Calculated properties

gaseous PH2(NH2), name: aminophosphine by binary-encounter-Bethe (BEB) theory on G0W0 levels//ωB97X-D3(BJ) (remark: this method missed its lab check) -> peak electron-impact total ionization cross section (TICS) 7.39 Å²
gaseous CrCp, name: (cyclopentadienyl)chromium by binary-encounter-Bethe (BEB) theory on G0W0 levels//ωB97X-D3(BJ) (remark: not checked against measurements) -> peak electron-impact total ionization cross section (TICS) 18.0 Å², position of the maximum in the electron ionisation cross-section 73 eV
gaseous BCl3(PMe3), name: trichloro(trimethylphosphine)boron by binary-encounter-Bethe (BEB) theory on Hartree-Fock orbitals with an ωB97M-V threshold (remark: this method missed its lab check) -> peak electron-impact total ionization cross section (TICS) 22.6 Å²
gaseous GaMe(O2CH), name: (formato)(methyl)gallium by binary-encounter-Bethe (BEB) theory on G0W0 levels//ωB97X-D3(BJ) (remark: this method missed its lab check) -> peak electron-impact total ionization cross section (TICS) 11.5 Å²
gaseous SiMe2(SMe), name: (methanethiolato)dimethylsilicon by binary-encounter-Bethe (BEB) theory on G0W0 levels//ωB97X-D3(BJ) (remark: this method missed its lab check) -> peak electron-impact total ionization cross section (TICS) 17.7 Å²
gaseous SiFI2, name: fluorodiiodosilyl radical by binary-encounter-Bethe (BEB) theory on G0W0 levels//ωB97X-D3(BJ) (remark: this method missed its lab check) -> peak electron-impact total ionization cross section (TICS) 14.6 Å²
gaseous MoCl3(PMe3)2, name: trichlorobis(trimethylphosphine)molybdenum by binary-encounter-Bethe (BEB) theory on G0W0 levels//ωB97X-D3(BJ) (remark: not checked against measurements) -> peak electron-impact total ionization cross section (TICS) 45.2 Å², position of the maximum in the electron ionisation cross-section 66 eV
gaseous GeFBr2, name: dibromofluorogermyl radical by binary-encounter-Bethe (BEB) theory on Hartree-Fock orbitals with an ωB97M-V threshold (remark: this method missed its lab check) -> peak electron-impact total ionization cross section (TICS) 11.1 Å²
gaseous AlFBr, name: bromofluoroaluminium by binary-encounter-Bethe (BEB) theory on Hartree-Fock orbitals with an ωB97M-V threshold (remark: this method missed its lab check) -> peak electron-impact total ionization cross section (TICS) 7.53 Å²
gaseous ReCl3, name: rhenium trichloride by binary-encounter-Bethe (BEB) theory on G0W0 levels//ωB97X-D3(BJ) (remark: not checked against measurements) -> peak electron-impact total ionization cross section (TICS) 15.8 Å², position of the maximum in the electron ionisation cross-section 68 eV
gaseous MgH(OEt), name: ethoxohydridomagnesium by binary-encounter-Bethe (BEB) theory on Hartree-Fock orbitals with an ωB97M-V threshold (remark: this method missed its lab check) -> peak electron-impact total ionization cross section (TICS) 10.2 Å²
gaseous GeHBr3, name: tribromogermane by binary-encounter-Bethe (BEB) theory on G0W0 levels//ωB97X-D3(BJ) (remark: this method missed its lab check) -> peak electron-impact total ionization cross section (TICS) 16.2 Å²
gaseous Rh(Me-amd)(CO), name: carbonyl(N,N'-dimethylacetamidinato)rhodium by binary-encounter-Bethe (BEB) theory on G0W0 levels//ωB97X-D3(BJ) (remark: not checked against measurements) -> peak electron-impact total ionization cross section (TICS) 26.7 Å², position of the maximum in the electron ionisation cross-section 76 eV
gaseous GeH2(AsH3), name: (arsine)dihydridogermanium by binary-encounter-Bethe (BEB) theory on Hartree-Fock orbitals with an ωB97M-V threshold (remark: this method missed its lab check) -> peak electron-impact total ionization cross section (TICS) 10.2 Å²
gaseous SnMe3(OAc), name: (acetato)trimethyltin by binary-encounter-Bethe (BEB) theory on Hartree-Fock orbitals with an ωB97M-V threshold (remark: this method missed its lab check) -> peak electron-impact total ionization cross section (TICS) 19.3 Å²
gaseous n-C4F9, name: nonafluorobutyl radical by binary-encounter-Bethe (BEB) theory on G0W0 levels//ωB97X-D3(BJ) (remark: this method missed its lab check) -> peak electron-impact total ionization cross section (TICS) 16.0 Å²
gaseous FeF2(CO)2, name: dicarbonyldifluoroiron by binary-encounter-Bethe (BEB) theory on G0W0 levels//ωB97X-D3(BJ) (remark: not checked against measurements) -> peak electron-impact total ionization cross section (TICS) 11.7 Å², position of the maximum in the electron ionisation cross-section 109 eV
gaseous SrH, name: strontium monohydride by binary-encounter-Bethe (BEB) theory on Hartree-Fock orbitals with an ωB97M-V threshold (remark: this method missed its lab check) -> peak electron-impact total ionization cross section (TICS) 7.83 Å²
gaseous Al(OAc)3, name: tris(acetato)aluminium by binary-encounter-Bethe (BEB) theory on Hartree-Fock orbitals with an ωB97M-V threshold (remark: this method missed its lab check) -> peak electron-impact total ionization cross section (TICS) 21.9 Å²
gaseous Au(PH3), name: (phosphine)gold by binary-encounter-Bethe (BEB) theory on G0W0 levels//ωB97X-D3(BJ) (remark: not checked against measurements) -> peak electron-impact total ionization cross section (TICS) 12.6 Å², position of the maximum in the electron ionisation cross-section 64 eV
gaseous BH2(NEtMe), name: (ethylmethylamino)borane by binary-encounter-Bethe (BEB) theory on Hartree-Fock orbitals with an ωB97M-V threshold (remark: this method missed its lab check) -> peak electron-impact total ionization cross section (TICS) 12.5 Å²
gaseous Sc(NMe2)3, name: tris(dimethylamido)scandium by binary-encounter-Bethe (BEB) theory on Hartree-Fock orbitals with an ωB97M-V threshold (remark: not checked against measurements) -> peak electron-impact total ionization cross section (TICS) 27.2 Å², position of the maximum in the electron ionisation cross-section 76 eV
gaseous CuH2, name: copper dihydride by binary-encounter-Bethe (BEB) theory on G0W0 levels//ωB97X-D3(BJ) (remark: not checked against measurements) -> peak electron-impact total ionization cross section (TICS) 4.37 Å², position of the maximum in the electron ionisation cross-section 115 eV
gaseous In(MeCp)Me, name: methyl(methylcyclopentadienyl)indium by binary-encounter-Bethe (BEB) theory on Hartree-Fock orbitals with an ωB97M-V threshold (remark: this method missed its lab check) -> peak electron-impact total ionization cross section (TICS) 21.2 Å²